{"compound": "aqueous [Fe(C4H2O4)(H2O)4]⁺", "system": "octahedral, sextet, ligand bound by 2 carboxyl O; ligand, in any protonation state: maleate", "method": "B3LYP-D4/C-PCM with no outer waters", "Fe–O(carboxyl) distance [angstrom]": 1.909, "shortest bond distance between iron and an aqua ligand [angstrom]": 2.100, "largest Fe–O_w bond distance [angstrom]": 2.125}